DFT results

* Cd₂Sn₂Sb₃As (space group C2, monoclinic), (100) face, terminated by 2 Sb, with CdSn beneath and, on the other side, CdSn-terminated, with SbAs beneath: r2SCAN+rVV10 average surface energy 0.70 J/m2, mean surface stress (f_xx + f_yy)/2 (tension positive) 0.7 N/m
* Fe₅Ni₃ (space group Cmmm, orthorhombic), (110) face, Fe-terminated, with Ni beneath and, on the other side, FeNi-terminated, with Fe beneath: r2SCAN meta-GGA average surface energy 2.41 J/m2, mean surface stress (f_xx + f_yy)/2 (tension positive) 1.1 N/m
* ZrFe₄Si₂ (space group Pnnm, orthorhombic), (100) face, Zr-terminated, with Fe beneath and, on the other side, Fe-terminated, with Fe and Si beneath: r2SCAN meta-GGA average surface energy 2.31 J/m2, mean surface stress (f_xx + f_yy)/2 (tension positive) 1.4 N/m
* Sr3MgRh3 (space group Cmcm), (001) surface, ending in Sr over Rh and, on the other side, ending in SrRh over Sr: r2SCAN meta-GGA average surface energy 0.88 J/m2, mean surface stress (f_xx + f_yy)/2 (tension positive) 0.2 N/m
* DyCuPb (space group P6₃mc, hexagonal), (10-12) face, terminated by half a plane of Cu, with Pb beneath: r2SCAN meta-GGA average surface energy 1.16 J/m2, mean surface stress (f_xx + f_yy)/2 (tension positive) 0.8 N/m
* Zr6InSn (space group P-6m2), (10-11) surface, ending in ZrSn over ZrIn and, on the other side, ending in 2 Zr over 2 Zr and ZrIn: r2SCAN meta-GGA average surface energy 1.79 J/m2, mean surface stress (f_xx + f_yy)/2 (tension positive) 1.7 N/m
* Cd₃BeS₄ (space group I-42m, tetragonal), (110) face, S-terminated, with 2 Cd beneath and, on the other side, CdBeS₂-terminated, with S beneath: r2SCAN meta-GGA average surface energy 0.50 J/m2, filled surface-state position with respect to the VB maximum 0.14 eV, mean surface stress (f_xx + f_yy)/2 (tension positive) 0.2 N/m
* Be₂GeSiAs₄ (space group I-4, tetragonal), (001) face, terminated by half a plane of As, with BeSi beneath and, on the other side, terminated by half a plane of As, with BeGe beneath: r2SCAN meta-GGA average surface energy 1.17 J/m2, depth of empty surface states below the conduction band minimum 0.33 eV, mean surface stress (f_xx + f_yy)/2 (tension positive) 0.9 N/m
* ZrNi2 (space group Fd-3m), (111) surface, ending in 3 Ni over Zr and, on the other side, ending in Zr over Ni: r2SCAN meta-GGA average surface energy 2.13 J/m2, mean surface stress (f_xx + f_yy)/2 (tension positive) 1.7 N/m
* Li₃Ta₁₂O₃₁ (space group Pm, monoclinic), (100) face, O-terminated, with Ta₂O₂ beneath and, on the other side, O-terminated, with 2 Ta beneath: r2SCAN meta-GGA average surface energy 0.91 J/m2, mean surface stress (f_xx + f_yy)/2 (tension positive) 3.0 N/m
* W₂RhIr₅ (space group Amm2, orthorhombic), (011) face, RhIr-terminated, with WIr beneath and, on the other side, terminated by 2 Ir, with WIr beneath: r2SCAN meta-GGA average surface energy 3.01 J/m2, mean surface stress (f_xx + f_yy)/2 (tension positive) 3.3 N/m
* TbMn₄Al₈ (space group I4/mmm, tetragonal), (101) face, terminated by half a plane of Al, with Al and Mn₂Al₂ beneath and, on the other side, terminated by half a plane of Al, with TbMn₂Al₂ beneath: r2SCAN meta-GGA average surface energy 1.62 J/m2, mean surface stress (f_xx + f_yy)/2 (tension positive) 0.2 N/m
* VOs (space group Pm-3m, cubic), (100) face, Os-terminated, with V beneath and, on the other side, V-terminated, with Os beneath: r2SCAN meta-GGA average surface energy 3.09 J/m2, mean surface stress (f_xx + f_yy)/2 (tension positive) 2.9 N/m
* WMo₃ (space group P4/mmm, tetragonal), (100) face, terminated by 2 Mo, with WMo beneath and, on the other side, WMo-terminated, with 2 Mo beneath: r2SCAN meta-GGA average surface energy 3.73 J/m2, mean surface stress (f_xx + f_yy)/2 (tension positive) 2.6 N/m
* BeCdSn₂As₄ (space group I-4, tetragonal), (121) face, Sn-terminated, with As beneath and, on the other side, As-terminated, with Sn beneath: r2SCAN+rVV10 average surface energy 0.77 J/m2, mean surface stress (f_xx + f_yy)/2 (tension positive) 0.5 N/m
* Ti₆Pt₇Al₁₆ (space group Fm-3m, cubic), (110) face, terminated by TiAl₂ (out of Ti₂Al₂), with 2 Al beneath and, on the other side, terminated by Ti (out of Ti₂Al₂), with Ti₂Pt₃Al₈, Ti₂Al₂ and 2 Al beneath: r2SCAN meta-GGA average surface energy 1.68 J/m2, mean surface stress (f_xx + f_yy)/2 (tension positive) 2.8 N/m
* Ti3O (space group P312), (10-10) surface, ending in Ti6O over Ti6O2 and, on the other side, ending in Ti6O3 over Ti6O2: r2SCAN meta-GGA average surface energy 2.38 J/m2, mean surface stress (f_xx + f_yy)/2 (tension positive) 1.8 N/m
* Sr₃Ta₂O₈ (space group C2/c, monoclinic), (001) face, terminated by half a plane of Sr, with O beneath: r2SCAN meta-GGA average surface energy 0.79 J/m2, depth of empty surface states below the conduction band minimum 0.60 eV, mean surface stress (f_xx + f_yy)/2 (tension positive) 0.0 N/m
* TbCo₃B₂ (space group P6/mmm, hexagonal), (11-20) face, terminated by 2 Co, with TbCoB₂ beneath and, on the other side, TbCoB₂-terminated, with 2 Co beneath: r2SCAN meta-GGA average surface energy 2.84 J/m2, mean surface stress (f_xx + f_yy)/2 (tension positive) -1.8 N/m
* Sc₄InN₃ (space group P6₃/mmc, hexagonal), (0001) face, In-terminated, with Sc beneath and, on the other side, Sc-terminated, with N beneath: r2SCAN meta-GGA average surface energy 1.73 J/m2, mean surface stress (f_xx + f_yy)/2 (tension positive) 2.0 N/m
* Mn₃Co₄Ga (space group I4/mmm, tetragonal), (110) face, terminated by 4 Co, with Mn₃Ga beneath and, on the other side, Mn₃Ga-terminated, with 4 Co beneath: r2SCAN meta-GGA average surface energy 2.08 J/m2, mean surface stress (f_xx + f_yy)/2 (tension positive) 1.3 N/m
* Ba3SrCa2Te6 (space group C2/m), (512) surface, ending in BaSrTe2 (out of Ba3SrCa2Te6) over Ba2SrCaTe4 (out of Ba3SrCa2Te6) and Ba3SrCa2Te6 and, on the other side, ending in BaCaTe2 (out of Ba3SrCa2Te6) over Ba2Ca2Te4 (out of Ba3SrCa2Te6) and Ba3SrCa2Te6: r2SCAN+rVV10 average surface energy 0.58 J/m2, mean surface stress (f_xx + f_yy)/2 (tension positive) 0.4 N/m
* Mn₂FeSi (space group F-43m, cubic), (111) face, Mn-terminated, with Si beneath and, on the other side, Mn-terminated, with Fe beneath: r2SCAN meta-GGA average surface energy 2.29 J/m2, mean surface stress (f_xx + f_yy)/2 (tension positive) 1.2 N/m
* NiAs-type IrSn, (10-11) face, Sn-terminated, with Ir beneath and, on the other side, Ir-terminated, with Sn beneath: r2SCAN meta-GGA average surface energy 1.66 J/m2, mean surface stress (f_xx + f_yy)/2 (tension positive) 0.7 N/m